When an unsupported (001) nanosheet comprising 6 cationic layers of orthorhombic Pca21-ZrO$_{2}$ (polar axis [001], O → N on the + face and O → F on the − face, 1 each per 27 Å²) is calculated with PBEsol on r2SCAN+rVV10 geometries (remark: not checked against measurements; rough, as the bare film leaves this phase), the energy change from the bare film (per pair of charges put on the faces, taking up HF and NH3 and giving off H2O, negative if favorable) is 2.093 eV.